Simulation summary

DFT (LDA) gives Si3C2Ge (Imm2) (-1% biaxial strain in the (001) plane) a computed bandgap of 0.00 eV. PBE0@PBE predicts that trigonal AlNO4 (P3121, #152) (+1.5% [0001]/[1-100] shear strain) has a computed smallest direct gap of 8.771 eV.